Formula	Space group	Case	Theory	Result
FePdPt2	P4/mmm	+1.5% uniaxial strain along [110]	PET-OMat-S (machine-learned potential)	energy relative to the unstrained cell 2.165 meV/atom; uniaxial stress, positive in tension 3.006 GPa
LiNbO2	P63/mmc	+2% biaxial strain in the (10-10) plane	r2SCAN+D3(BJ)-ATM	energy relative to the unstrained cell 8.448 meV/atom; mean in-plane stress, positive in tension 6.888 GPa
SnSi5C6	P3m1	-0.8% biaxial strain in the (0001) plane	GFN1-xTB (tight binding)	energy relative to the unstrained cell 2.336 meV/atom; mean in-plane stress, positive in tension -4.084 GPa
ZnGa2STe2Se	P1	+1.6% biaxial strain in the (100) plane	DFT (PBEsol)	energy relative to the unstrained cell 2.839 meV/atom; mean in-plane stress, positive in tension 1.072 GPa
lithium oxide	P4_2/mnm	+2% biaxial strain in the (001) plane	rigid-ion Morse (force field)	energy relative to the unstrained cell 2.670 meV/atom; mean in-plane stress, positive in tension 2.130 GPa
KNa2P	Pmmn	+1.5% biaxial strain in the (001) plane, other dimensions held	PET-OMAD-S (machine-learned potential)	energy relative to the unstrained cell 1.699 meV/atom; mean in-plane stress, positive in tension 0.623 GPa
AlB2-type hafnium diboride	P6/mmm	+2% uniaxial strain along [1-100], other dimensions held	PET-OMAD-S (machine-learned potential)	energy relative to the unstrained cell 6.315 meV/atom; uniaxial stress, positive in tension 10.43 GPa
BaPbI	R-3m	+2% uniaxial strain along [11-20]	r2SCAN+rVV10	energy relative to the unstrained cell 1.245 meV/atom; uniaxial stress, positive in tension 0.459 GPa
Ba6Sr2MgCa3	Imm2	-0.75% uniaxial strain along [100]	r2SCAN meta-GGA	energy relative to the unstrained cell 0.166 meV/atom; uniaxial stress, positive in tension -0.118 GPa
PbCdSn2Se4	C2/m	+1.5% biaxial strain in the (010) plane	DFT (PBEsol)	energy relative to the unstrained cell 3.216 meV/atom; mean in-plane stress, positive in tension 1.297 GPa
BaV2PdO8	P-3	-1% biaxial strain in the (11-20) plane	vdW-DF2	energy relative to the unstrained cell 1.040 meV/atom; mean in-plane stress, positive in tension -0.936 GPa
AgCu2SbTe4	I-42m	+1.5% biaxial strain in the (110) plane, other dimensions held	MACE-MPA-0 (machine-learned potential)	energy relative to the unstrained cell 3.843 meV/atom; mean in-plane stress, positive in tension 1.305 GPa
Co2FeAl	Fm-3m	-3% biaxial strain in the (001) plane	SevenNet-0 (machine-learned potential)	energy relative to the unstrained cell 9.206 meV/atom; mean in-plane stress, positive in tension -4.070 GPa
molybdenum diphosphide	Cmc2_1	-1% uniaxial strain along [100]	PET-OMat-S (machine-learned potential)	energy relative to the unstrained cell 0.947 meV/atom; uniaxial stress, positive in tension -2.102 GPa
AgCu8	I4/mmm	+2.4% biaxial strain in the (001) plane, other dimensions held	r2SCAN meta-GGA	energy relative to the unstrained cell 12.89 meV/atom; mean in-plane stress, positive in tension 6.746 GPa
dehydroxylated pyrophyllite (Al2Si4O11)	P-1	+1.5% biaxial strain in the (001) plane	SevenNet-0+D3(BJ) (machine-learned potential)	energy relative to the unstrained cell 5.178 meV/atom; mean in-plane stress, positive in tension 4.312 GPa